First-principles data

DFT-r2SCAN predicts that a neutral Pd-on-Sc antisite in Sc2Pd8Te (space group P4/mmm) (33-atom cell, from the pure elements) has a formation energy E_f of 3.6 eV.
r2SCAN+D3(BJ)-ATM predicts that the neutral point defect V_Rb in rubidium mercury fluoride RbHg₂F₅ (space group Immm, #71) (supercell of 32 atoms) has a total spin magnetic moment of the cell of 1 μB and a largest on-site spin moment of 0.129 μB.
DFT-r2SCAN gives In substituting for Mg (site 2 of 2) in Mg2SnSiAs4 (space group I-4) (1 in 10) an energy of substitution of 1.7 eV.
DFT-HSE06 gives a neutral Ge-on-Te antisite (site 2 of 7) in ScGeSb3Te7 (space group P3m1) (36-atom cell, from the pure elements) (remark: doubtful: it includes the strain energy of another functional's geometry) a formation energy E_f of 1.6 eV.
DFT-r2SCAN gives the neutral point defect V_Ir (8-fold site) in Ir₃InAl₂ intermetallic (space group P4/mmm, #123) (supercell of 24 atoms) a density of states N(E) averaged over approximately E_F ± 0.4 eV of 0.259 states/eV per atom.
DFT-PBEsol gives Al₃B₄N₆As (space group R3m, #160) a density of states N(E) averaged over approximately E_F ± 0.4 eV of 0.062 states/eV per atom.
DFT-PBEsol gives Mg₂GeO₄ (space group Pbam, #55) a Voigt–Reuss–Hill shear modulus of 92.31 GPa, an isotropic Young's modulus in the Voigt–Reuss–Hill (VRH) scheme of 233.4 GPa, a Poisson's ratio (Voigt–Reuss–Hill average) of 0.265, a polycrystalline P-wave velocity of 7.912 km s⁻¹, a transverse sound velocity v_t of the polycrystalline aggregate of 4.478 km s⁻¹ and an elastic Debye temperature θ_D of 698.9 K. Experimentally, Mg2GeO4 (olivine structure, Pnma) has a longitudinal speed of sound of 7.4 km/s (polycrystal, bulk density 3.97 g/cm3) and a transverse speed of sound of 4.16 km/s (polycrystal, bulk density 4.038 g/cm3). Experimentally, Mg2GeO4 (spinel, Fd-3m) has a shear modulus of 110 GPa (single crystal, 298 K).
GAM predicts that the point defect Nb_Al (6-fold site) in theta-Al₂O₃ (space group C2/m, #12) (sublattice concentration 1/12) (remark: doubtful: it includes the strain energy of another functional's geometry) has an energy of substitution of 3.3 eV.
DFT-HSE06 predicts that the neutral point defect V_Pd in MgPd₃In₃ intermetallic (space group R3̄m, #166) (supercell of 28 atoms) has a density of states N(E) averaged over approximately E_F ± 0.4 eV of 0.321 states/eV per atom.
MEAM (force field) gives Mn₅FeCo₄ intermetallic (space group P4/mmm, #123) a bulk modulus B of 173 GPa.
rev-vdW-DF2 predicts that W₄ZrTiMo₂S₁₆ (space group Amm2, #38) has a density of states N(E) averaged over approximately E_F ± 0.4 eV of 0.293 states/eV per atom and a mixing enthalpy with respect to Pmm2 W₂TiMoS₈ and Pmm2 W₂ZrMoS₈ of 0.782 meV atom⁻¹.
HSE06+D3 gives an atomically thin sheet of As₂O₃ (space group C2, #5) (2-layer-thick film) a cleavage energy of 0.2 J/m2.
rSCAN predicts that CoNi2Si3 (space group P4/mmm) has a density of states N(E) averaged over approximately E_F ± 0.4 eV of 0.419 states/eV per atom.
DFT (LDA) gives TaO2I (space group Cmcm) a conduction-band effective mass of 0.44 m_0.
DFT-PBEsol gives LiMgAs (space group F-43m) a polycrystalline P-wave velocity of 5.718 km s⁻¹, a transverse sound velocity v_t of the polycrystalline aggregate of 3.515 km s⁻¹ and an elastic Debye temperature θ_D of 429.7 K.
optB88-vdW gives a (100)-oriented slab of niobium selenide Nb₂Se (t ≈ 14 Å, outermost Nb atoms replaced with V) a calculated band gap of 0.0 eV.
DFT-PBEsol gives Sn substituting for Si in Bi2Si2O7 (space group C2/m) (1 in 6) an energy of substitution of 4.7 eV.
SevenNet-0 (machine-learned potential) gives the neutral point defect V_Mn in manganese chromium aluminum selenide Mn₂Cr₃AlSe₈ (space group R3̄m, #166) (28-atom supercell, referenced to the pure elements) a formation energy E_f of 0.5 eV.
B3PW91 predicts that Pb4Cd2O4Br3Cl (space group P1) has a calculated band gap of 3.5 eV.
r2SCAN+D3(BJ) predicts that Si substituting for B in GaBNP (space group Pmc21) (1 in 8) has an energy of substitution of 0.6 eV.
DFT-PBEsol predicts that the (010) surface plane of Hf₆VZn₅ intermetallic (space group Cmmm, #65) (t_film = 20.8 Å) has a workfunction of 4.2 eV.
DFT-r2SCAN gives YbNi₂Sn intermetallic (space group Pm3̄m, #221) (remark: doubtful: the average over energy may be far from the value at the Fermi level itself, and can even change the other way) a density of states N(E) averaged over approximately E_F ± 0.4 eV of 3.543 states/eV per atom.
DFT-HSE06 predicts that the (001) surface plane of SrCa₃Rh intermetallic (space group P1̄, #2) (t_film = 21.1 Å) (remark: doubtful: it includes the strain energy of another functional's geometry) has a γ_surf of 0.4 J/m2.
DFT-HSE06 predicts that the (112̄0) surface plane of rubidium lithium rhodium hydride Rb₂LiRhH₆ (space group P3̄m1, #164) (t_film = 5.9 Å) has a calculated band gap of 3.7 eV.